{"formula": "corundum (Al2O3)", "case": "N_O-Mg_Al pair, charge -1, spin 1/2, about C1 symmetry, nucleus: Al with 1 N at 1.88 Å and 5 O at 1.88 to 1.97 Å, 1.88 Å from the atom with the most spin", "xc": "DD-PBE0 on HSE06 geometries", "remark": "the isotropic part lacks core polarization", "isotropic ²⁷Al hyperfine coupling a [MHz]": -27.1, "axial ²⁷Al hyperfine coupling b (A∥ = a + 2b) [MHz]": 1.47}
{"formula": "AlN", "case": "Zr_Al defect, charge 0, spin 1/2, about Cs symmetry, nucleus: Al with 4 N at 1.87 to 1.92 Å, 3.01 Å from the atom with the most spin", "xc": "DD-PBE0 on HSE06 geometries", "remark": "the isotropic part lacks core polarization", "isotropic ²⁷Al hyperfine coupling a [MHz]": 28.2, "axial ²⁷Al hyperfine coupling b (A∥ = a + 2b) [MHz]": 0.47}